Simulation summary

## MoB2O4 (I-42d)
r2SCAN+U results
calculated density: 4.28 g/cm³
energy relative to competing phases: 82 meV atom⁻¹

## trigonal LaZn3As3 (P-3m1, No. 164)
DFT (r2SCAN) results
calculated density: 5.93 g/cm³
energy relative to competing phases: 40 meV atom⁻¹
cohesive energy: 3.11 eV atom⁻¹
total DOS at the Fermi energy: 0.17 per eV per atom

## (100)-oriented cubic V4Mn3Fe surface (Im-3m, No. 229)
DFT (r2SCAN) results
surface energy σ: 2.3 J m-2

## (11-20)-oriented trigonal HgCdZn(SH)S2Cl surface (P3m1, No. 156)
r2SCAN+rVV10 results
electron affinity at the semilocal level: 4.63 eV
VBM depth below vacuum (semi-local functional): 5.86 eV

## orthorhombic K2Zn(N3)N (Pbam, No. 55)
r2SCAN+rVV10 results
ΔH_f: -0.1 eV atom⁻¹

## (100)-oriented cubic Cs3BiO3 surface (P213, No. 198)
DFT (r2SCAN) results
surface energy σ: 0.3 J m-2

## trigonal CaCdZnAs2 (P3m1, No. 156)
G0W0 with spin-orbit coupling results
calculated band gap: 1.0 eV

## Cu2HgGeTe2Se2 (C2), interstitial H
a hydrogen-like model (on r2SCAN+rVV10's band mass) results
remark: a hydrogen-like estimate
ionisation energy of the defect's deepest level with respect to the closer band edge: 0.00 eV
donor ionisation energy (E_C − E_D): 0.00 eV